Simulation summary

dissociation of adsorbed CH3CNC(CH3)NC(CH2)CH2 into adsorbed CH2C(CH2)NC(CH3)NCCH2 and an adsorbed H atom on Ni-terminated δ-Ni2Si(100) (axes b < a < c) | rev-vdW-DF2 (remark: not checked against measurements) | energy change of the surface reaction, each species adsorbed on its own: 0.08 eV
vapor-phase elimination of atomic H from InHCl2 to give InCl2 | ωB97M-V//ωB97X-D3(BJ) (remark: not checked against measurements) | bond strength (BDE, 0 K): 2.89 eV